Calculated properties

1. diamond cubic Si, interstitial W (W<sub>i</sub>), energetically preferred configuration in each charge state: DD-r²SCAN (+/0) charge transition level above the VBM 0.32 eV, pressure coefficient of the (+1/0) charge transition level with respect to the valence band edge -14 meV/GPa, d(E<sub>C</sub> − E<sub>T</sub>)/dp, +1/0 level -3 meV/GPa [observed: Si (Fd-3m): defect level above the valence band 0.4 eV (for W, donor, probably interstitial)]
2. SiHCl<sub>2</sub>_ads → SiHCl_ads + Cl_ads on silicon-terminated NbSi<sub>2</sub>(10-12): r²SCAN+rVV10//rev-vdW-DF2 (remark: the same calculation in rev-vdW-DF2 missed its lab check) activation energy from the adsorbed reactant 0.17 eV
3. bare Ru(0001) vs. methylated amorphous SiO<sub>2</sub> standing in for SiOCH, σ(Si-CH<sub>3</sub>) = 2.8 nm⁻², σ(OH) = 1.4 nm⁻², initial uptake of RuO4 after the inhibitor (dimethylamino)trimethylsilane (100 Pa; a full layer wherever it stays), gas-phase precursor at a pressure of 10 Pa: transition-state theory on r²SCAN+rVV10 (no better than guessing on published processes) (remark: this method missed its lab check on sticking probabilities; first steps on ideal surfaces, not a film's selectivity; one patch of a glass that a learned potential made; the slab may have a lower form; this approach missed its lab check on selectivity; uptake on Ru(0001) may be too high; uptake on SiOCH is rough) log10 uptake rate on Ru(0001) minus log10 uptake rate on SiOCH at 150 °C 12.6, log10 uptake rate on Ru(0001) minus log10 uptake rate on SiOCH at 250 °C 11.0, log10 uptake rate on Ru(0001) minus log10 uptake rate on SiOCH at 350 °C 10.7
4. a-InGaZnO<sub>4</sub> obtained at a quenching rate of 270 K ps⁻¹, O atom (bonded to 1 In, 1 Ga and 1 Zn; 2.55 Å from the defect) at interstitial H (charge -1; as H on metal; nearest metals Ga at 1.6 Å, Zn at 2.3 Å, Zn at 2.5 Å, In at 3.1 Å and Ga at 3.1 Å): r²SCAN (remark: such values missed their lab check; a learned potential made the glass; usually not the lowest form at this charge; the sign means little, as η is near 1) ¹⁷O NMR quadrupolar coupling parameter C_Q -3.71 MHz, η<sub>Q</sub> 0.93
5. α-AlF3(01-12) with one added AlF3 unit, ligand transfer F* + SiCl4 → Cl* + SiFCl3, which hands Cl to the added Al atom (originally bonded to 5 F), 1.92 nm² cell: ωB97M-V//r²SCAN+rVV10 (remark: not checked against measurements) adsorption energy of the reactant in the initial state, negative when bound -0.70 eV, reaction energy from the separated reactants to the adsorbed products, before desorption -0.45 eV, overall reaction energy for the lowest-energy surface structure found, separated reactants to separated products -0.24 eV
6. nitrogen-on-oxygen substitutional defect in amorphous indium-gallium-zinc oxide (In:Ga:Zn molar ratio of 1:1:2), in place of an O atom that had two Zn neighbors at 1.92 and 1.95 Å and one In neighbor at 2.11 Å: HISS (remark: a learned potential made the glass; not checked against measurements, and a related check on crystals missed; a single hole may be bound too weakly; one site in one model) (0/-) charge transition level below the CBM 0.93 eV, (0/-) charge transition level above the VBM 2.44 eV
7. β-Si3N4 (P63/m), As on Si's site, charge -3: r²SCAN ⟨q<sub>Bader</sub>⟩ over 2 N atoms at 1.6 Å from the defect centre -2.04 e, N Bader charge (one atom, 2.3 Å from the defect center) -2.20 e, Si Bader charge (one atom, 2.6 Å from the defect center) 3.02 e, N Bader charge (one atom, 2.8 Å from the defect center) -2.20 e, ⟨q<sub>Bader</sub>⟩ over 2 Si atoms at 2.8 Å from the defect centre 3.08 e, Si Bader charge (one atom, 2.9 Å from the defect center) 3.08 e
8. pristine bixbyite In<sub>2</sub>O<sub>3</sub>(111) surface, reaction In* + 3 HCl(g) + 2 NMe3(g) → In vacancy holding 3 H + InCl3(NMe3)2(g) at a top In atom (originally bonded to 5 O), 1.78 nm² supercell: r²SCAN+rVV10 (remark: not checked against measurements) overall ΔE per removed atom -4.05 eV
9. gas-phase dissociative electron attachment e⁻ + VO(OiPr)3 → VO(OiPr)2⁻ + OiPr: B2GP-PLYP-D3(BJ)//ωB97X-D3(BJ) (remark: not checked against measurements) 0 K thermochemical threshold energy 3.36 eV
10. the reaction Mo(CH2CHCHCH2)2* → Mo(CH2CHCHCH2)* + CH2CHCHCH2* on Mo(110): r²SCAN+rVV10//rev-vdW-DF2 (remark: the same calculation in rev-vdW-DF2 missed its lab check; the barrier may be too low, as DFT didn't follow the whole path; the barrier may be far too high, as the path may not begin at the reactant's lowest pose) activation energy from the adsorbed reactant 1.12 eV
11. TiCl4 adsorbed on bare monoclinic ZrO2(-111), coverage 0.75 per nm², intact: HSE06-D3//r²SCAN+rVV10 (remark: not checked against measurements) adsorption energy E<sub>ads</sub> (negative = exothermic) -3.39 eV
12. a single Ru adatom on a free monolayer of MoS2, with one top S in 16 missing, unreacted with the surface: r²SCAN+rVV10 (remark: this method missed its lab check) single-atom adsorption strength relative to the gas-phase atom (higher = more strongly bound) 4.86 eV
13. wurtzite-type Ga<sub>0.75</sub>Sc<sub>0.25</sub>N with boron substituted on 2.08% of the cation sites, fully relaxed, single Ga<sub>35</sub>Sc<sub>12</sub>BN<sub>48</sub> SQS: r²SCAN+rVV10 (remark: this method missed its lab check) high-frequency relative permittivity ε<sub>∞</sub> perpendicular to c 5.70, high-frequency dielectric constant parallel to the c axis 5.86
14. InAl<sub>7</sub>N<sub>8</sub> (Cm), Y replacing In (Y<sub>In</sub>), ordered compound, μ<sub>i</sub> set to the pure elements: HSE (remark: a hybrid suits this metal reservoir poorly; not checked against measurements) formation energy ΔE<sub>f</sub> with the Fermi level at the center of the bandgap -2.15 eV, favoured charge state with the Fermi energy at the middle of the band gap 0.00 e, ΔE<sub>f</sub>(q = +1) with the Fermi energy at the VBM -2.43 eV, ΔE<sub>f</sub>(q = 0) with the Fermi energy at the VBM -2.15 eV
15. SnO2 (P42/mnm) with F on 1.04% of the O sites (5.7×10²⁰ cm⁻³), periodic array of neutral dopants, at the undoped r2SCAN lattice, no spin-orbit coupling: r²SCAN (remark: the same calculation in HSE06 missed its lab check) Fermi level position above the VBM 2.641 eV, doping-induced increase in optical bandgap 0.983 eV, optical m* for n-type carriers 0.345 m0, plasma energy E<sub>p</sub> without background dielectric screening 1.51 eV
16. Si (Fd-3m) with Bi on 3.12% of the Si sites (1.5×10²¹ cm⁻³), periodic array of neutral dopants, at the undoped r2SCAN lattice, no spin-orbit coupling: TASK on r²SCAN geometries (remark: the same calculation in HSE06 missed its lab check) optical effective mass of the undoped host in the rigid-band approximation at the same electron concentration 0.360 m0, unscreened plasmon energy of the undoped host at matched electron density in the rigid-band approximation (RBA) 2.44 eV
17. N(CH<sub>3</sub>)<sub>2</sub>/Cu(111): r²SCAN+rVV10//rev-vdW-DF2 (remark: the same calculation in rev-vdW-DF2 missed its lab check) formation energy w.r.t. CH<sub>4</sub>(g) + NH<sub>3</sub>(g) + H<sub>2</sub>(g) 1.95 eV
18. La–Sc co-doped polar o-phase Hf<sub>0.5</sub>Zr<sub>0.5</sub>O<sub>2</sub> (Pca2_1) with La on 3.12% and Sc on 3.12% of cation sites, compensated by vacancies on 1.56% of O sites, fully relaxed, single Hf<sub>15</sub>Zr<sub>15</sub>LaScO<sub>63</sub> SQS: r²SCAN+rVV10 (remark: not checked against measurements) Hill-averaged bulk modulus 209 GPa, G<sub>H</sub> 107 GPa
19. dissociative electron capture by gaseous W(CO)<sub>5</sub>(OH<sub>2</sub>) to form the W(CO)<sub>4</sub>(OH<sub>2</sub>)⁻ anion and neutral CO: r²SCAN-D4//ωB97X-D3(BJ) (remark: not checked against measurements) 0 K thermochemical threshold energy 0.35 eV
20. glassy Ga<sub>2</sub>O<sub>3</sub>, O atom (neighbours Ga at 1.87 Å (which has 4 O), Ga at 1.98 Å (5 O), Ga at 2.10 Å (6 O); 3.21 Å from the defect) at an O vacancy (charge +1; the missing O was bonded to 3 Ga; nearest metals Ga at 1.9 Å, Ga at 2.4 Å, Ga at 3.0 Å, Ga at 3.2 Å and Ga at 3.7 Å): HSE06 on r²SCAN geometries (remark: not checked against measurements; a learned potential made the glass; this form is never the stable one in HSE06) contact hyperfine parameter for O-17 -52.6 MHz, oxygen-17 principal hyperfine parameter A of smallest magnitude -44.6 MHz, ¹⁷O hyperfine principal value (intermediate in magnitude) -44.7 MHz, principal ¹⁷O hyperfine coupling constant of largest magnitude -68.5 MHz
21. reaction EtCpH* → (EtCp)* + H* on Al-terminated RuAl(100), EtCpH: 1-ethylcyclopentadiene: harmonic transition-state theory on r²SCAN+rVV10//rev-vdW-DF2 (remark: the same calculation in rev-vdW-DF2 missed its lab check on barriers) log10 k<sub>f</sub>(200 °C) in s⁻¹ 7.3, log10 k<sub>f</sub>(300 °C) in s⁻¹ 8.4, log10 k<sub>f</sub>(400 °C) in s⁻¹ 9.2, log10(k<sub>rev</sub>/s⁻¹) at 300 °C, per site at unit coverages 6.2, log10 of the probability of reaction per surface impingement from the gas at 300 °C 0.0
22. α-GaN, N self-interstitial (N<sub>i</sub>), total magnetization (μB): 1 for q = +2, 2 for q = +1: HSE (remark: such energies were too low in their lab check) vertical optical emission energy, conduction band to defect, charge +2 before capture 1.77 eV, vertical photoionisation energy for hole release from charge state +2 1.45 eV
23. a free-standing (0001) film of 2 cation layers cut from wurtzite (P63mc) ZnO, 2×2 cell, with 2 × (OH⁻ added on the positive face and H⁺ added on the negative face) per 36 Å² cell: one-shot HSE06 on r²SCAN+rVV10 orbitals and geometries (remark: not checked against measurements; sensitive to the arrangement of H; the k-mesh can miss a band edge) bulk-referenced electron affinity (positive polarization face) 2.73 eV, E<sub>vac</sub> − E<sub>CBM</sub>(bulk) at the negative polar face 3.71 eV
24. amorphous In-Ga-Zn oxide (In:Ga:Zn = 2:1:1), O atom (bonded to 2 In and 1 Ga; 2.16 Å from the defect) at interstitial H (charge +1; as a hydroxyl; nearest metals Zn at 2.6 Å, In at 2.6 Å, In at 2.6 Å, Zn at 3.0 Å and Ga at 3.0 Å): HSE06 on r²SCAN geometries (remark: such values missed their lab check; a learned potential made the glass) ¹⁷O NMR quadrupolar coupling parameter C_Q 4.59 MHz
25. bare Ru(0001), ordered monolayer of the thiol C11H25NS (R-SH → RS* + ½ H2, R = 11-aminoundecyl), 4.54 molecules per nm², 2 per cell: BEEF-vdW on rev-vdW-DF2 geometries (remark: this kind of calculation missed its lab check; such changes were mostly too negative) Φ<sub>coated</sub> − Φ<sub>uncoated</sub> -1.91 eV
26. dissociation of adsorbed cyclo[C(CH<sub>3</sub>)(SiI)CHCHCHCH] into adsorbed MeCp and SiI on the Si-terminated (011) surface of PtSi (lattice parameters b < a < c): rev-vdW-DF2 (remark: this method missed its lab check; the saddle is mainly another motion than the bond's breaking; further bonds break past the saddle) activation energy from the adsorbed reactant 0.90 eV
27. diamond-cubic Ge, P-P pair (P<sub>Ge</sub>–P<sub>Ge</sub>), energetically preferred configuration in each charge state: HSE (remark: the pair may not be bound) (2+/+) charge transition level above the VBM 0.19 eV, pressure coefficient of the (+2/+1) charge transition level with respect to the valence band edge 8 meV/GPa, d(E<sub>C</sub> − E<sub>T</sub>)/dp, +2/+1 level 42 meV/GPa
28. clean W(110) surface, (cyclopentadienyl)tris(dimethylamido)hafnium adsorbed, surface cell area 1.13 nm²: transition-state theory on rev-vdW-DF2//r²SCAN+rVV10 (remark: this method missed its lab check on desorption; crowded by its periodic images; the adsorbed molecule has a nearly broken bond) Arrhenius activation energy of molecular desorption at 250 °C 3.56 eV, log10 of the molecular desorption rate constant in s⁻¹ at 150 °C -20.8, log10 of the molecular desorption rate constant in s⁻¹ at 250 °C -12.7, log10 of the molecular desorption rate constant in s⁻¹ at 350 °C -7.2, log10 of the molecular desorption rate constant in s⁻¹ at 450 °C -3.3
29. amorphous indium gallium zinc oxide with an atomic ratio of In:Ga:Zn = 5:1:6, In atom (with a share of the trapped electrons; neighbours O at 2.14, 2.17, 2.19 and 2.46 Å; nearest metal Zn at 2.54 Å; 1.52 Å from the defect) at an O vacancy (charge 0; the missing O was bonded to 1 In and 3 Zn; nearest metals In at 1.5 Å, Zn at 1.5 Å, Zn at 2.4 Å, Zn at 2.9 Å and In at 3.5 Å): r²SCAN (remark: such values missed their lab check, which had only other elements; a learned potential made the glass; it may ionize in a larger cell) C_Q (e²qQ/h) of ¹¹⁵In -170 MHz, η<sub>Q</sub> 0.55
30. an N dangling bond (backed by two Ga and one Al) with O in place of the N near the interface of Al2O3 on Al0.25Ga0.75N(0001), 1.3 Å into the Al0.25Ga0.75N from interface 2, the N face, (000-1), of Al0.25Ga0.75N against Al2O3: HSE (remark: one site in one model; shallow levels aren't counted) thermodynamically stable charge state for all Fermi levels in the Al<sub>0.25</sub>Ga<sub>0.75</sub>N gap 0.00 e
31. Ni–Ru pair (neutral atoms, isolated), energies in the center-of-mass system, collision at zero impact parameter, lowest state found: scalar-relativistic ωB97M-V (remark: not checked against measurements) closest-approach distance at 1000 eV 0.604 Å, closest-approach distance at 3000 eV 0.4294 Å
32. non-crystalline SiOCN with 11 atom % H (represented by Si<sub>40</sub>O<sub>40</sub>N<sub>18</sub>C<sub>10</sub>H<sub>14</sub>), reaction Si-C + HF → Si-F + H-C of one molecule with one Si-C bond, at one 1.86 Å bond picked as typical, with the attacked Si bonded to 2 O, 1 N and 1 C, and the leaving C to 2 H and 2 Si at angles of 109°, 110° and 112° to the bond, before the molecule comes: r²SCAN+rVV10 (remark: the glass is a bond-switching model) q<sub>Bader</sub>(attacked Si) 3.12 e, Bader charge on the leaving C atom -1.48 e